{"compound": "γ-MoC", "space_group": "P-6m2, no. 187", "method": "DFT (PBEsol)", "electron-phonon-coupling-weighted log-average phonon energy [meV]": 45.6, "λ⟨ω²⟩ [meV²]": 554}
{"compound": "Nd2 O3 S2 Ti1", "space_group": "Immm, no. 71", "method": "DFT (r2SCAN)", "remark": "4f moments left out", "magnetic moment [μ_B/atom]": 0.00}